Computed values

* a shorted capacitor of wurtzite AlN (0001) between Ru(0001) electrodes, 8 cation planes thick, hcp Ru strained to fit the film, abrupt single-domain model, with 2/3 N added for each outermost cation at its top interface, polarized toward the top interface: PBEsol with a finer k-mesh on r2SCAN+rVV10 geometries (remark: not checked against measurements; includes any change in the interface's reconstruction) nitrogen addition energy measured from the stoichiometric interface, with an uncorrected N₂ reference at 0 K -0.91 eV per N added
* short-circuited Ru(0001)/Pca2_1-ZrO₂(111)/Ru(0001) heterostructure, 6 cation planes thick, hcp Ru strained to fit the film, abrupt single-domain model, polarization counted from cubic fluorite, with 1/2 N added for each outermost cation at its top interface, polarized away from the top interface: RPBE on r2SCAN+rVV10 geometries (remark: not checked against measurements; includes any change in the interface's reconstruction) nitrogen addition energy measured from the stoichiometric interface, with an uncorrected N₂ reference at 0 K 0.09 eV per N added
* short-circuited Ru(0001)/Pca2_1-HfO₂(111)/Ru(0001) heterostructure, 6 cation planes thick, hcp Ru strained to fit the film, abrupt single-domain model, polarization counted from cubic fluorite, with 1/2 N added for each outermost cation at its top interface, polarized toward the top interface: r2SCAN+rVV10 (remark: not checked against measurements; includes any change in the interface's reconstruction) nitrogen addition energy measured from the stoichiometric interface, with an uncorrected N₂ reference at 0 K -1.17 eV per N added
* short-circuited CoSi₂(001)/Hf₀.₅Zr₀.₅O₂(001)/CoSi₂(001) capacitor with a ferroelectric Pca2_1 film and Si-terminated electrodes, 8 cation planes thick, ordered alloy, fluorite-type CoSi2 strained to fit the film, abrupt single-domain model, polarization counted from cubic fluorite, with 1/2 N added for each outermost cation at its top interface, polarized toward the top interface: PBEsol on r2SCAN+rVV10 geometries (remark: not checked against measurements; the electrode is strained by up to 5.1%; includes any change in the interface's reconstruction) nitrogen addition energy measured from the stoichiometric interface, with an uncorrected N₂ reference at 0 K -0.70 eV per N added
* polar Pca2_1 Hf₀.₅Zr₀.₅O₂(001) slab between the O faces of two IrO₂(100) electrodes shorted together, 8 cation planes thick, ordered alloy, rutile IrO2 strained to fit the film, abrupt single-domain model, polarization counted from cubic fluorite, with 1/2 N added for each outermost cation at its top interface, polarized away from the top interface: r2SCAN+rVV10 (remark: not checked against measurements; an electrode reconstructed; the reference film became distorted at an interface; includes any change in the interface's reconstruction) nitrogen addition energy measured from the stoichiometric interface, with an uncorrected N₂ reference at 0 K 2.00 eV per N added